## clean NiSi(010) surface (indexed in Pnma with b as the shortest axis), surface Ni atom (bonded to 4 Si, and to C of the adsorbate; level with the adsorbate-free surface's top heavy atom) beside reacted acetic acid (split into C2H3O (on Ni and Si) and OH (on Si)), coverage 0.89 per nm²
RPBE ΔSCF on r2SCAN+rVV10 geometries results
remark: its lab check passed, but had no case like this; the thin slab distorts; the surface is metastable, as it has a lower form; other products may be lower
core-level Ni 2p3/2 binding-energy shift (relative to the substrate's own line): -0.76 eV